Crystal; Symmetry; Case; Theory; Remark; Near-Fermi-level density of states (DOS, window half-width ≈ 0.2 eV) [states/eV per atom]
(0 0 1)-oriented PdAu2 surface; I4/mmm, no. 139; 12.1 Å thick film; WC; doubtful: the k-mesh, or the interpolation on it, may be too coarse; 0.420
NbTiN2; P3m1; (11-20) surface, 9.6 Å film; r2SCAN meta-GGA; -; 0.455
(0 0 1)-oriented rock-salt InN surface; -; 9.4 Å thick film; PBE+D3; doubtful; 0.086
MnP-type PdSi; -; -; DFT (PBE); -; 0.236